{"compound": "yttrium orthoaluminate perovskite", "measured": "linear thermal expansion coefficient = 9 10⁻⁶/K (perovskite, single crystal)", "method": "r2SCAN, quasi-harmonic to first order", "mean linear thermal expansion coefficient at 300 K from r2SCAN [ppm/°C]": 6.9, "mean αL (r²SCAN, 300–1000 K) [ppm/°C]": 8.7, "r2SCAN Grüneisen parameter γ at 300 K": 1.44, "isochoric temperature derivative of pressure at 300 K from r2SCAN [MPa/K]": 4.23}
{"compound": "ZrSnSe4", "space_group": "No. 44", "method": "DFT (r2SCAN)", "calculated Eg (direct) [eV]": 1.15}
{"compound": "Ga2TeSe2", "space_group": "I41md", "method": "the Wannier-Mott model (on r2SCAN's masses and permittivity)", "Eb (Wannier-Mott) [eV]": 0.0695, "Wannier exciton Bohr radius aX [angstrom]": 15.7}
{"compound": "Zn5In2Te8", "space_group": "C2", "method": "r2SCAN+rVV10", "formation energy from the elements [eV/atom]": -0.49}
{"compound": "CsAs5S8", "space_group": "No. 8", "method": "r2SCAN+rVV10", "ρ [g cm⁻³]": 3.76, "energy above the convex hull of competing phases [meV/atom]": 89, "E_coh [eV/atom]": 3.19}
{"compound": "Sr2RuTaO6", "space_group": "No. 123", "system": "(101) face", "method": "DFT (r2SCAN)", "surface energy per unit area [J/m^2]": 1.24}
{"compound": "beta-lithium stannate", "method": "r2SCANh", "net spin moment [μB/atom]": 0.00}
{"compound": "La2SiP", "space_group": "Cmcm", "method": "r2SCAN+rVV10", "shear elastic modulus [GPa]": 41, "E-modulus [GPa]": 103}
{"compound": "Sc3CoSi3", "space_group": "No. 12", "method": "DFT (r2SCAN)", "remark": "the magnetic order is undecided", "net spin moment [μB/atom]": 0.00}
{"compound": "In2GeS", "space_group": "I-42d", "method": "hybrid DFT (HSE06)", "calculated Eg (direct) [eV]": 0.62}
{"compound": "Mg3WN4", "space_group": "No. 31", "system": "temperature: 300, mass of: W, mass: 28.0", "method": "Boltzmann equation in r2SCAN, with W's mass set to 28", "off-diagonal share of the phonon thermal conductivity at 300 K from r2SCAN Boltzmann transport with one atomic species assigned a different mass [%]": 0.73, "four-phonon scattering fraction for heat-carrying modes at 300 K from the Boltzmann transport equation with r2SCAN and an altered atomic mass for one element [%]": 2.8, "mean free path Λ50 at which the normalized cumulative κ_lat reaches 0.5 (r²SCAN BTE, one element's mass modified, T = 300 K) [nm]": 133.7, "BTE-calculated LTC along the a axis at 300 K using r2SCAN with one element assigned a different mass [W/(m K)]": 44.97, "b-axis lattice thermal conductivity at 300 K (BTE, r2SCAN) with the atomic mass of one element changed [W/(m K)]": 40.13, "κL along c at 300 K (r2SCAN BTE, mass of one atomic species changed) [W/(m K)]": 47.64}
{"compound": "UHSe", "space_group": "No. 187", "method": "DFT (r2SCAN)", "volume [Å³/atom]": 18.2}
{"compound": "Y2Bi", "space_group": "No. 129", "method": "r2SCAN+rVV10", "formation energy from the elements [eV/atom]": -0.79}
{"compound": "Fe6Ga2B", "space_group": "Fm-3m", "method": "DFT (r2SCAN)", "shear elastic modulus [GPa]": 28, "E-modulus [GPa]": 79}
{"compound": "Tc2Ge", "space_group": "No. 62", "method": "DFT (r2SCAN)", "largest local moment [μB]": 0.81, "μ_0M_s [T]": 0.00, "Fermi-level spin polarization magnitude [%]": 0.00, "energy of the lowest non-ferromagnetic order relative to the ferromagnetic state [meV per magnetic atom]": -13}
{"compound": "Ta8CN7", "space_group": "No. 225", "method": "DFT (r2SCAN)", "net spin moment [μB/atom]": 0.00}